Calculated properties

## CSnPb2 [Pmn21, no. 31]
rev-vdW-DF2 results
calculated energy band gap: 0.00 eV

## CdHg5O6 [P-1]
r²SCAN+D3(BJ) results
energy relative to the composition-weighted average of HgO and CdO in their C2/c forms: 17.69 meV per atom